1. Si3Ge2Sn [No. 6], indium on the silicon site (site 5 of 6), 1/12 substitution: r2SCAN cell parameter a 6.991 angstrom, cell parameter along the b axis 4.071 angstrom, c 10.03 angstrom, doped-site bond distance d_avg, averaged over the 4 nearest neighbours 2.555 angstrom, change in cell volume per atom 2.357 %